DFT results

1. rock-salt PbTe (space group Fm-3m): r2SCAN, corrected for spin-orbit coupling E_form -0.41 eV/atom; vs experiment: formation enthalpy -69.5 kJ/mol